B2 FeCo, +1.2% (110) biaxial strain
functional: r2SCAN meta-GGA
minimum optical phonon frequency ω_min at the Γ point (imaginary modes negative): 263.9 cm-1

Zn2PdNi2Ca in #164
functional: HSE06 hybrid DFT
E_form: -0.3 eV atom⁻¹

PtS in #131
functional: WC
minimum optical phonon frequency ω_min at the Γ point (imaginary modes negative): 105.4 cm-1

ScGaAg2S4 in #82
functional: DFT-LDA
remark: doubtful
hole conductivity effective mass (directional harmonic mean): 2.004 mₑ